WSi2(001) [I4/mmm] on BaNiO3(11-20) [P63/mmc] was studied in r²SCAN+rVV10, where its minimum distance across the interface d_min equals 1.60 angstrom and its interface dipole potential step ΔV equals 0.286 eV.

Within r²SCAN+rVV10, P6/mmm YSi2(11-20) on Pm-3m Ca3BiN(100), fit 3 is found to have a minimum distance across the interface d_min of 1.72 angstrom and an interface dipole potential step ΔV of 1.72 eV.

Within r²SCAN+rVV10, WC(10-10) [P-6m2] on LiC(101) [Immm], coincidence cell 3 is found to have a minimum distance across the interface d_min of 2.58 angstrom and an interface dipole potential step ΔV of 0.361 eV.

YNi2(110) [Fd-3m] on ScAlO3(100) [Pnma] was studied in r²SCAN+rVV10, where its minimum distance across the interface d_min equals 1.92 angstrom and its interface dipole potential step ΔV equals 0.698 eV.